Crystal	Symmetry	Case	Functional	Result
B2 stannous telluride	-	Mössbauer signal from 119Sn nuclei	r2SCAN+rVV10	Sn IS vs. CaSnO₃ or SnO₂ 3.42 mm/s; quadrupole splitting (QS) at the Sn site 0.00 mm/s
LiY₃SiS₇	#173	-	r2SCAN shifted to the HSE06 gap	photon energy hν at the 1 per micron onset of direct absorption 3.51 eV; theoretical onset energy in excess of the band gap Eg 0.26 eV; photon energy hν at the 10 per micron onset of direct absorption 3.87 eV; direct optical absorption coefficient α at λ = 589 nm 0.00 per μm; photovoltaic efficiency limit of a 0.5 μm film from direct optical transitions 1.2 %